Computed values

hybrid DFT (HSE06) gives the molecular O₂ interstitial defect in a-InGaZnO₄ (at a site beside a void where it rests at charge 0 as a triplet O2 molecule, with O bonded to In at 2.63 Å, and O bonded to no metal) (remark: a learned potential made the glass; not checked against measurements, and a related check on crystals missed; one site in one model) a transition level ε(0/2−) measured down from the CBM of 0.33 eV, a transition level ε(0/−) measured down from the CBM of 0.18 eV and a transition level ε(−/2−) measured down from the CBM of 0.47 eV.